{"formula": "the reaction Mo(CH2CHCH2)Cp(CO)2(g) + 21/2 O2(g) → Mo(s) + 8 CO2(g) + 2 CO(g) + 5 H2O(g)", "xc": "optB88-vdW//rev-vdW-DF2", "remark": "this method missed its lab check, putting depositions too far uphill", "electronic reaction energy [eV]": -42.07, "reaction free energy with each gas at 1 bar (200 °C) [eV]": -44.07, "reaction free energy with each gas at 1 bar (300 °C) [eV]": -44.52, "reaction free energy with each gas at 1 bar (400 °C) [eV]": -44.98}
{"formula": "reaction Ir(C2H4)2(acac)(g) + N2H4(g) → Ir(s) + 5/2 C2H4(g) + 2 HCN(g) + 2 CO(g) + 7/2 H2(g)", "case": "acac: acetylacetonate", "xc": "RPBE//rev-vdW-DF2", "remark": "this method missed its lab check, putting depositions too far uphill", "electronic reaction energy [eV]": 4.22, "reaction free energy with each gas at 1 bar (200 °C) [eV]": -2.54, "reaction free energy with each gas at 1 bar (300 °C) [eV]": -3.70, "reaction free energy with each gas at 1 bar (400 °C) [eV]": -4.86}
{"formula": "overall reaction ZrCl4(g) + 6 SiHCl3(g) = ZrSi2(s) + 4 SiCl4(g) + 6 HCl(g)", "xc": "rev-vdW-DF2", "remark": "this method missed its lab check, putting depositions too far uphill", "electronic reaction energy [eV]": 4.95, "reaction free energy with each gas at 1 bar (200 °C) [eV]": 3.50, "reaction free energy with each gas at 1 bar (300 °C) [eV]": 3.22, "reaction free energy with each gas at 1 bar (400 °C) [eV]": 2.93}
{"formula": "reaction Ru(acac)3(g) + 27/10 SiH4(g) → Ru(s) + 27/10 SiH3OC(CH3)(CHC(CH3)(O))(g) + 3/10 CO2(g) + 6/5 CH4(g)", "case": "acac: acetylacetonate", "xc": "rev-vdW-DF2", "remark": "this method missed its lab check, putting depositions too far uphill", "electronic reaction energy [eV]": -2.57, "reaction free energy with each gas at 1 bar (200 °C) [eV]": -3.00, "reaction free energy with each gas at 1 bar (300 °C) [eV]": -3.13, "reaction free energy with each gas at 1 bar (400 °C) [eV]": -3.25}
{"formula": "reaction 4 Al(CH3CH(CH2)CH3)3(g) + Cu(acac)2(g) → CuAl2(s) + 2 Al(CH3CH(CH2)CH3)2(acac)(g) + 4 CH3CH(CH3)CH3(g) + 4 CH3C(CH2)CH3(g)", "case": "acac: acetylacetonate", "xc": "optB88-vdW//rev-vdW-DF2", "remark": "this method missed its lab check, putting depositions too far uphill", "electronic reaction energy [eV]": -5.39, "reaction free energy with each gas at 1 bar (200 °C) [eV]": -8.95, "reaction free energy with each gas at 1 bar (300 °C) [eV]": -9.66, "reaction free energy with each gas at 1 bar (400 °C) [eV]": -10.35}
{"formula": "reaction Cu(P(CH3)3)Cp(g) + Al(CH3)3(g) → Cu(s) + Al(CH3)2Cp(g) + P(CH3)3(g) + 1/2 C2H4(g) + 1/2 H2(g)", "xc": "RPBE//rev-vdW-DF2", "remark": "this method missed its lab check, putting depositions too far uphill", "electronic reaction energy [eV]": 0.05, "reaction free energy with each gas at 1 bar (200 °C) [eV]": -0.53, "reaction free energy with each gas at 1 bar (300 °C) [eV]": -0.63, "reaction free energy with each gas at 1 bar (400 °C) [eV]": -0.73}
{"formula": "reaction 5 MoOCl4(g) + 13/2 Si2H6(g) → Mo5Si3(s) + 5 SiCl4(g) + 5 SiO(g) + 39/2 H2(g)", "xc": "r2SCAN+rVV10//rev-vdW-DF2", "remark": "this method missed its lab check, putting depositions too far uphill", "electronic reaction energy [eV]": -9.05, "reaction free energy with each gas at 1 bar (200 °C) [eV]": -19.19, "reaction free energy with each gas at 1 bar (300 °C) [eV]": -21.10, "reaction free energy with each gas at 1 bar (400 °C) [eV]": -23.03}
{"formula": "reaction 2 Ni(s) + O2(g) → 2 NiO(s)", "xc": "r2SCAN+rVV10//rev-vdW-DF2", "remark": "not checked against measurements", "electronic reaction energy [eV]": -5.02, "reaction free energy with each gas at 1 bar (200 °C) [eV]": -4.16, "reaction free energy with each gas at 1 bar (300 °C) [eV]": -3.99, "reaction free energy with each gas at 1 bar (400 °C) [eV]": -3.82}
{"formula": "reaction 2 CoSi2(s) + CoH(PF3)4(g) → 2 CoP2(s) + CoSi(s) + 3 SiF4(g) + 1/2 H2(g)", "xc": "rev-vdW-DF2", "remark": "this method missed its lab check, putting depositions too far uphill", "electronic reaction energy [eV]": -9.94, "reaction free energy with each gas at 1 bar (200 °C) [eV]": -11.48, "reaction free energy with each gas at 1 bar (300 °C) [eV]": -11.77, "reaction free energy with each gas at 1 bar (400 °C) [eV]": -12.06}
{"formula": "reaction Ni(iPr-amd)2(g) + 2 SiH2I2(g) → NiSi2(s) + 2 CH3CH(CH3)NCHCH3(g) + 2 CH3CN(g) + C2H2(g) + 2 H2(g) + 4 HI(g)", "case": "iPr-amd: N,N'-diisopropylacetamidinate", "xc": "optB88-vdW//rev-vdW-DF2", "remark": "this method missed its lab check, putting depositions too far uphill", "electronic reaction energy [eV]": 6.92, "reaction free energy with each gas at 1 bar (200 °C) [eV]": 0.22, "reaction free energy with each gas at 1 bar (300 °C) [eV]": -0.97, "reaction free energy with each gas at 1 bar (400 °C) [eV]": -2.15}
{"formula": "reaction Ni(iPr-dad)2(g) + 1/2 CH3OH(g) + 12 O2(g) → Ni(s) + 12 CO2(g) + 4 HCN(g) + 1/2 CO(g) + 15 H2(g)", "case": "iPr-dad: 1,4-diisopropyl-1,4-diazabutadiene", "xc": "rev-vdW-DF2", "remark": "this method missed its lab check, putting depositions too far uphill", "electronic reaction energy [eV]": -36.53, "reaction free energy with each gas at 1 bar (200 °C) [eV]": -50.71, "reaction free energy with each gas at 1 bar (300 °C) [eV]": -53.05, "reaction free energy with each gas at 1 bar (400 °C) [eV]": -55.42}
{"formula": "the reaction 5 TiCpCl3(g) + 23 SiH4(g) → Ti5Si3(s) + 5 cyclo[CH(SiH3)CHCHCHCH](g) + 15 SiH3Cl(g) + 16 H2(g)", "xc": "RPBE//rev-vdW-DF2", "remark": "this method missed its lab check, putting depositions too far uphill", "electronic reaction energy [eV]": 6.61, "reaction free energy with each gas at 1 bar (200 °C) [eV]": 1.41, "reaction free energy with each gas at 1 bar (300 °C) [eV]": 0.42, "reaction free energy with each gas at 1 bar (400 °C) [eV]": -0.62}
{"formula": "reaction 13 AlH(CH3)2(g) + [NiCl2]2(g) → Ni2Al3(s) + 6 Al(CH3)3(g) + 4 Al(CH3)2Cl(g) + 13/2 H2(g)", "xc": "r2SCAN+rVV10//rev-vdW-DF2", "remark": "this method missed its lab check, putting depositions too far uphill", "electronic reaction energy [eV]": -15.65, "reaction free energy with each gas at 1 bar (200 °C) [eV]": -15.28, "reaction free energy with each gas at 1 bar (300 °C) [eV]": -15.27, "reaction free energy with each gas at 1 bar (400 °C) [eV]": -15.25}
{"formula": "the reaction Al(CH3CH(CH2)CH3)3(g) + Ru(tmm)(CO)3(g) → RuAl(s) + 3 CH3C(CH2)CH3(g) + 4/3 CH3CCH(g) + 3 CO(g) + 11/6 H2(g)", "case": "tmm: trimethylenemethane", "xc": "RPBE//rev-vdW-DF2", "remark": "this method missed its lab check, putting depositions too far uphill", "electronic reaction energy [eV]": 4.09, "reaction free energy with each gas at 1 bar (200 °C) [eV]": -1.80, "reaction free energy with each gas at 1 bar (300 °C) [eV]": -2.87, "reaction free energy with each gas at 1 bar (400 °C) [eV]": -3.93}
{"formula": "reaction 2 WOF4(g) + 3/2 SiH4(g) → W(s) + WO2F2(g) + 3/2 SiF4(g) + 3 H2(g)", "xc": "RPBE//rev-vdW-DF2", "remark": "this method missed its lab check, putting depositions too far uphill", "electronic reaction energy [eV]": -3.81, "reaction free energy with each gas at 1 bar (200 °C) [eV]": -4.85, "reaction free energy with each gas at 1 bar (300 °C) [eV]": -5.05, "reaction free energy with each gas at 1 bar (400 °C) [eV]": -5.26}
{"formula": "reaction Ti(C6H6)2(g) + 4 SiH2I2(g) → TiSi2(s) + 2 C6H6(g) + 2 SiHI3(g) + 2 H2(g) + 2 HI(g)", "xc": "optB88-vdW//rev-vdW-DF2", "remark": "this method missed its lab check, putting depositions too far uphill", "electronic reaction energy [eV]": -0.32, "reaction free energy with each gas at 1 bar (200 °C) [eV]": -1.97, "reaction free energy with each gas at 1 bar (300 °C) [eV]": -2.29, "reaction free energy with each gas at 1 bar (400 °C) [eV]": -2.61}